Calculated properties

| Formula | Case | Method | Local spin population from Voronoi analysis [electrons] |
|---|---|---|---|
| Si | substitutional Pd impurity, charge +1, spin 1/2, about C3v symmetry, nucleus: Si with 4 Si at 2.34 to 2.35 Å, 2.34 Å from the atom with the most spin, mean of 3 alike | DD-PBE0 on HSE06 geometries | 0.020 |